With OFR2, we obtain for a neutral oxygen vacancy defect (site 2 of 6) in Ta2NbVO10 (No. 38) (28-atom supercell, referenced to the pure elements) (remark: doubtful: it includes the strain energy of another functional's geometry) a ΔEf of 4.23 eV.
With r²SCAN, we obtain for neutral antisite nickel on the palladium sublattice (next to 4 Au, 4 In and 3 Pd) in PdNiAuIn2 (No. 156) (30-atom supercell, referenced to the pure elements) a ΔEf of 0.65 eV.
With MACE-MPA-0 (machine-learned potential), we obtain for a neutral In vacancy (4-fold site) in Ba2AgIn3Sn4 (P-4m2) (30-atom cell, from the pure elements) a ΔEf of 0.16 eV.
With PBEsol, we obtain for a neutral lead vacancy defect (site 2 of 2) in Pb6S2SeTe3 (No. 12) (36-atom supercell, referenced to the pure elements) (remark: doubtful) a ΔEf of 1.91 eV.
With PBEsol, we obtain for a neutral lanthanum vacancy defect (next to 4 Ge and 2 I) in La6Ge3I5 (No. 2) (28-atom supercell, referenced to the pure elements) a ΔEf of 4.71 eV.
Calculations on the neutral tellurium self-interstitial in CsLuTe2 (No. 166) (28-atom supercell, referenced to the pure elements) with optB88-vdW (remark: doubtful: it includes the strain energy of another functional's geometry) yield a ΔEf of 1.88 eV.
With vdW-DF3-opt1, we obtain for neutral antisite niobium on the tellurium sublattice in Nb3Te2 (No. 139) (Te-rich limit, 25-atom supercell) (remark: doubtful: it includes the strain energy of another functional's geometry) a ΔEf of 3.09 eV.
Calculations on a neutral lithium vacancy defect (4-fold site) in Cs2Li2TiO4 (No. 2) (36-atom supercell, referenced to the pure elements) with HSE06 (remark: doubtful: it includes the strain energy of another functional's geometry) yield a ΔEf of 4.90 eV.
Calculations on a neutral O vacancy (site 5 of 6) in Hf3ZrO8 (Amm2) (24-atom cell, from the pure elements) with HSE06 (remark: doubtful) yield a ΔEf of 6.27 eV.
Calculations on neutral antisite silicon on the germanium sublattice in Si6C5Ge (No. 21) (48-atom supercell, referenced to the pure elements) with SevenNet-0+D3(BJ) (machine-learned potential) yield a ΔEf of 0.34 eV.
With r²SCAN, we obtain for the neutral scandium self-interstitial in Sc3As2Te (No. 139) (30-atom supercell, referenced to the pure elements) a ΔEf of 3.65 eV.
With r2SCAN+rVV10, we obtain for a neutral iodine vacancy defect (site 3 of 4) in BiI (No. 2) (Bi-rich limit, 32-atom supercell) a ΔEf of 1.29 eV.
Calculations on a neutral Sn-on-Si antisite (3-fold site) in GeSi2C2Sn (P63mc) (36-atom cell, from the pure elements) with PBEsol yield a ΔEf of -0.06 eV.
Calculations on the neutral nitrogen self-interstitial in Hf5CrN6 (No. 10) (24-atom supercell, referenced to the pure elements) with r²SCAN (remark: doubtful) yield a ΔEf of 1.98 eV.
With r²SCAN, we obtain for a neutral Pd interstitial in Pd3Zn2O8 (C2/m) (26-atom cell, from the pure elements) a ΔEf of 2.25 eV.
With r2SCAN+rVV10, we obtain for a neutral aluminum vacancy defect (site 2 of 5) in Al4As3Sb (No. 38) (48-atom supercell, referenced to the pure elements) (remark: doubtful) a ΔEf of 3.27 eV.
Calculations on a neutral titanium vacancy defect (6-fold site) in Ti10CuSb5 (No. 5) (32-atom supercell, referenced to the pure elements) with r²SCAN yield a ΔEf of 1.60 eV.
Calculations on a neutral Ga vacancy in Ga2BiSbO8 (Cmmm) (48-atom cell, from the pure elements) with SevenNet-l3i5+D3(BJ) (machine-learned potential) yield a ΔEf of 9.54 eV.
Calculations on the neutral oxygen interstitial in Ba3Ru4Ga4 (No. 121) (33-atom supercell, referenced to the pure elements) with PBEsol yield a ΔEf of -2.62 eV.
With rVV10, we obtain for a neutral selenium vacancy defect (3-fold site) in Sb10Se3 (No. 166) (Sb-rich limit, 52-atom supercell) a ΔEf of 1.40 eV.
Calculations on a neutral arsenic vacancy defect (site 1 of 4) in Ga3PAs2 (No. 156) (36-atom supercell, referenced to the pure elements) with HSE06 (remark: doubtful: it includes the strain energy of another functional's geometry) yield a ΔEf of 3.81 eV.
With r²SCAN, we obtain for a neutral aluminum vacancy defect in Al2SSe2 (No. 109) (30-atom supercell, referenced to the pure elements) a ΔEf of 4.04 eV.
Calculations on a neutral germanium vacancy defect in LaPt6Ge3Si (No. 187) (33-atom supercell, referenced to the pure elements) with HSE06 (remark: doubtful: it includes the strain energy of another functional's geometry) yield a ΔEf of 1.55 eV.
With PBEsol, we obtain for a neutral calcium vacancy defect in CaHf3N4 (No. 194) (48-atom supercell, referenced to the pure elements) a ΔEf of 2.40 eV.